Hf2InN6Sc3 (Pm, #6), neutral Hf vacancy defect (site 2 of 2), 24 atoms/cell
functional: HISS
density of electronic states g(E) within roughly 0.4 eV on either side of the Fermi level: 0.000 states/eV per atom

Ca2MgP3Pt7 (I-4m2, #119), neutral Ca vacancy defect, 26 atoms/cell
functional: DFT-PBEsol
density of electronic states g(E) within roughly 0.4 eV on either side of the Fermi level: 0.359 states/eV per atom

PdIn2 (I4/mcm)
functional: DFT-PBEsol
density of electronic states g(E) within roughly 0.4 eV on either side of the Fermi level: 0.419 states/eV per atom

NbW7 (P4/mmm), Hf substituting for Nb, 1 in 4
functional: DFT-PBEsol
density of electronic states g(E) within roughly 0.4 eV on either side of the Fermi level: 0.410 states/eV per atom

Ti2MnTe6, sheet
functional: HLE17
density of electronic states g(E) within roughly 0.4 eV on either side of the Fermi level: 0.477 states/eV per atom
electron spin polarization in an energy window around EF: 53.78 %
max. atomic spin moment ms: 3.656 μ_B

InPd3 (Pm-3m, #221), Au substituting for In, 1 out of 8
functional: HSE12s
density of electronic states g(E) within roughly 0.4 eV on either side of the Fermi level: 0.473 states/eV per atom

GePd4SnZn2 (P4/mmm, #123), neutral Pd vacancy defect, 32 atoms/cell
functional: r2SCAN+D3(BJ)
density of electronic states g(E) within roughly 0.4 eV on either side of the Fermi level: 0.366 states/eV per atom

C2OTi3 (C2/m, #12)
functional: rev-vdW-DF2
density of electronic states g(E) within roughly 0.4 eV on either side of the Fermi level: 0.344 states/eV per atom